Computed values

According to r²SCAN+rVV10, Mg/V co-substituted wurtzite AlN with cation-site fractions of 8.33% Mg and 4.17% V (zero stress, single Al<sub>42</sub>Mg<sub>4</sub>V<sub>2</sub>N<sub>48</sub> SQS, lowest-energy unconstrained switching path found, 48 f.u. reversed) has a saddle-point volume per cation site of 21.54 Å³, a c/a (TS) of 1.606 and a calculated electronic band gap (at the transition state) of 1.5 eV.
According to r²SCAN on HSE06 geometries, a Sc substitutional on Si (Sc<sub>Si</sub>) in sinoite (Si<sub>2</sub>N<sub>2</sub>O) (charge +1, spin 1, about C1 symmetry, nucleus: Si with 1 O at 1.59 Å and 3 N at 1.70 to 1.73 Å, 4.38 Å from the atom with the most spin) (remark: the isotropic part lacks core polarization) has a ²⁹Si Fermi contact term of 12.6 MHz and an anisotropic part b of the silicon-29 hyperfine interaction (where A∥ = a + 2b) of -0.13 MHz.